LAK + Boltzmann transport with a constant mean free path predicts that NiRhAs (nickel rhodium arsenide) (P4/nmm, #129) (r2SCAN structure) (remark: not checked against measurements) has a three-axis average of the transverse orbital MR at a field-mean free path product of 100 T nm of 1.2 %, a three-axis average of the transverse orbital MR at a field-mean free path product of 1000 T nm of 42 %, an orbital LMR at B × MFP = 100 T nm (mean of three axes) of 1.3 % and an orbital LMR at B × MFP = 1000 T nm (mean of three axes) of 28 %. r2SCAN+rVV10 predicts that a free-standing (101) film of 8 cation layers cut from polar orthorhombic (Pca21) HfO2 (polar axis c, with 4 H2O taken up on each face and 1 × (H⁺ taken off on the positive face and H⁺ added on the negative face) per 36 Å² cell) (remark: not checked against measurements) has an avg. O bond length (O CN = 3, positive polar face) of 2.09 Å, a ⟨q_Bader⟩ of O_3c at the positive polar surface of -1.32 e, an average cation–OH bond length for 1-fold coordinated OH on the positive polar surface of 2.03 Å, an average net Bader charge of 1-fold cation-coordinated OH at the positive polar surface of -0.68 e, an average cation–OH bond length for 2-fold coordinated OH on the positive polar surface of 2.16 Å and a mean Bader charge on OH bonded to 2 cations at the positive polar face of -0.68 e. B3LYP-D4/C-PCM with 12 explicit outer waters predicts that aqueous [MoF(OH)(H2O)4]⁺ (octahedral, quartet) has a mean distance from molybdenum to the coordinated fluorine atoms of 2.008 Å, a mean bond length ⟨Mo–OH⟩ of 2.067 Å, a d_avg(Mo–OH₂) of 2.185 Å, a number of H-bonds donated to outer-shell waters of 9 and a total number of HBs accepted from the outer solvating waters of 5. DFT-r2SCAN predicts that silicon carbide (F-43m, #216) (in shear on (111) along [-1-12], other stresses relaxed) has a strain energy at 1.4% shear strain of 1.1 meV per atom, a strain energy at 3.5% shear strain of 6.8 meV per atom, a strain energy at 7% shear strain of 28.0 meV per atom, a strain energy at 10.5% shear strain of 64.8 meV per atom, a strain energy at 14% shear strain of 118.2 meV per atom and a strain energy at 17.5% shear strain of 188.7 meV per atom. optB86b-vdW gives a bilayer of WSSe (Se-W-S from the bottom) on MoSSe (Se-Mo-S from the bottom) in AbA BaB stacking (sites lettered from the bottom, anions in capitals, strained to a common lattice) (remark: not checked against measurements; sensitive to the choice of valence shells) a d_int (distance between the layers' facing atomic planes) of 3.113 Å. B2GP-PLYP-D3(BJ)//ωB97X-D3(BJ) gives the fragmentation of an isolated Zn(OH)2 molecule into Zn(OH)⁻ and OH upon electron attachment (remark: not checked against measurements) a thermochemical onset at 0 K of 2.68 eV. HISS predicts that one N atom replacing one O atom in a-InGaZnO4 (at an O site originally bonded to Ga at 1.84 Å, Zn at 1.96 Å, In at 2.19 Å) (remark: a learned potential made the glass; not checked against measurements, and a related check on crystals missed; a single hole may be bound too weakly; one site in one model; includes a lasting rearrangement of the glass) has an effective electron correlation energy (U) of 1.22 eV. HSE06 on r2SCAN geometries predicts that an In atom (bonded to 6 O; 3.28 Å from the defect) at an O vacancy (charge 0; the missing O was bonded to 3 In; nearest metals In at 1.7 Å, In at 1.8 Å, In at 2.8 Å, In at 3.3 Å and In at 3.7 Å) in amorphous In-Zn mixed oxide with a molar In-to-Zn ratio of 2:1 (remark: such values missed their lab check, which had only other elements; a learned potential made the glass) has a ¹¹⁵In nuclear quadrupole coupling constant (C_Q) of -214 MHz. PBE0-D3(BJ)//ωB97X-D3(BJ) gives the gas-phase dissociative ionization e⁻ + AsCl2(OtBu) → AsCl2 + OtBu⁺ (rearranged) + 2 e⁻ (remark: not checked against measurements) a thermochemical onset at 0 K of 8.89 eV. DFT-r2SCAN gives an O atom (bonded to 3 In and 1 Zn; 3.87 Å from the defect) at an O vacancy holding two H (charge +2; as one H on metal and a hydroxyl; the missing O was bonded to 3 In and 1 Ga; nearest metals In at 2.2 Å, In at 2.2 Å, In at 2.3 Å, Ga at 2.4 Å and In at 3.1 Å) in amorphous In-Ga-Zn oxide (In:Ga:Zn = 4:1:1) (remark: such values missed their lab check; a learned potential made the glass) an electric quadrupole coupling constant C_Q of the O-17 nucleus of 1.50 MHz and a η (EFG) of 0.64. transition-state theory on r2SCAN+rVV10 gives the reaction Mo(C6H6)2 → Mo(C6H6)* + C6H6 at a full inhibitor layer of acetic acid (bound by AcOH + OH* → C2H3O2* + H2O; 5.4 per nm²), less one molecule per cell, on OH-terminated amorphous Al2O3 (7.2 OH nm⁻²) (1.11 nm² cell, gas at 10 Pa) (remark: not checked against measurements; a lower path may exist; a structure isn't fully relaxed; an unconfirmed saddle; one patch of a glass that a learned potential made; the reference layer relaxed to a lower form; the separated products may be too high; the slab has a lower form; with estimated vibrations) a log10 of the net rate per site in s⁻¹ at 150 °C, ignoring competing reactions of -23.7, a log10 of the net rate per site in s⁻¹ at 250 °C, ignoring competing reactions of -18.5 and a log10 of the net rate per site in s⁻¹ at 350 °C, ignoring competing reactions of -15.0. unimolecular rate theory on PBE0-D3(BJ) gives gaseous cyclo[CH(CH2CH3)CH2CH2CH2CH2] (10 Pa in 100 Pa of N2) (remark: the same calculation in ωB97M-V missed its lab check on main-group rates; faster routes may be missing) a log10(k_max / s⁻¹) for total one-step unimolecular decomposition at 100 °C, with k_max an upper bound of -26.9, a log10(k_max / s⁻¹) for total one-step unimolecular decomposition at 200 °C, with k_max an upper bound of -16.9, a log10(k_max / s⁻¹) for total one-step unimolecular decomposition at 300 °C, with k_max an upper bound of -10.4, a log10(k_max / s⁻¹) for total one-step unimolecular decomposition at 400 °C, with k_max an upper bound of -5.8 and a temperature at which the maximum estimate of the total one-step unimolecular dissociation rate reaches 0.01 s⁻¹ of 515 °C.